HSE run on Rb4AuI2Cl (space group P2/m), Se dopant on a Cl site, 1 in 4 finished: lattice parameter a = 8.758 Å, unit-cell edge length b = 5.117 Å, unit cell dimension c = 8.859 Å, mean dopant–neighbour distance over the 6 closest atoms = 3.592 Å, ΔV/V (per-atom volumes) = 1.212 %
GGA-PBEsol run on Cr5Co (space group Cmmm) (remark: doubtful) finished: lattice parameter a = 3.961 Å, unit-cell edge length b = 11.87 Å, unit cell dimension c = 2.840 Å, ρ_calc = 7.928 g/cm^3, avg. NN distance rNN = 2.422 Å, closest atom–atom distance = 2.406 Å